Calculated properties

Task: estimate the DFT (r2SCAN) result for the dysprosium gold antimonide Dy5Au2Sb (I4/mcm, No. 140).
Answer: mean atomic volume 26 Å³ per atom

Q: What does DFT (r2SCAN) give for Mn2Ni3Ga (P-3m1)?
A: The Mn 3d PDOS per atom integrated over occupied states is 5.6, the EF-referenced center of mass of the occupied Mn 3d partial DOS is -3.04 eV, the Ni 3d PDOS per atom integrated over occupied states is 8.8, the EF-referenced center of mass of the occupied Ni 3d partial DOS is -2.63 eV, the Ga 4s PDOS per atom integrated over occupied states is 1.3 and the EF-referenced center of mass of the occupied Ga 4s partial DOS is -7.80 eV.

Q: What does DFT (r2SCAN) give for Pd2P2O7 (C2/m)?
A: The electric field gradient Vzz at P is 6.03 ×10²¹ V/m² and the electric field gradient asymmetry η at the phosphorus nucleus is 0.60.

Q: What does DFT (r2SCAN) give for Hf3Zn4Ga2 intermetallic (C2/m, No. 12)?
A: The unscreened plasma frequency is 4.08 eV, the rms Fermi velocity ⟨v_F²⟩^(1/2) is 5.57 ×10⁵ m/s, the bulk resistivity × electron mean free path is 17.2 ×10⁻¹⁶ Ω m², the lowest free-carrier plasma energy is 3.29 eV, the plasma frequency along the direction where it is highest is 5.14 eV and the product of bulk resistivity and mean free path (ρ0λ) along the optimal axis is 12.4 ×10⁻¹⁶ Ω m².

Task: estimate the r2SCAN+rVV10 result for Eu2IBr3 (P63mc).
Answer: Eu 5d PDOS per atom integrated over occupied states 1.2, Eu 4f PDOS per atom integrated over occupied states 7.0, band center ε_4f − E_VBM of occupied Eu states -0.13 eV, I 5p PDOS per atom integrated over occupied states 5.3, band center ε_5p − E_VBM of occupied I states -3.71 eV and Br 4p PDOS per atom integrated over occupied states 5.4

Q: What does r2SCAN+U give for double perovskite Ba2MnMoO6 (Fm-3m)?
A: The mean Mn spin moment together with the spin it induces in its surroundings is 5 Bohr magnetons.

Task: estimate the DFT (r2SCAN) result for D03 Cu3Sn.
Answer: intensity reflection coefficient at 450 nm 62 %, intensity reflection coefficient at 550 nm 61 %, intensity reflection coefficient at 633 nm 56 % and intensity reflection coefficient at 650 nm 54 %

Task: estimate the hybrid DFT (HSE06) result for SrZnNiF6 (P-31c).
Answer: calculated direct band gap 6.43 eV